DFT results

Calculations on a (112̄0)-oriented surface of Sc₂C (space group P3̄m1) (6.6 Å slab) with SOGGA yield a theoretical E_gap of 0.00 eV. Calculations on YCo2Ga2 (space group I4/mmm) with HSEsol yield a theoretical E_gap of 0.00 eV.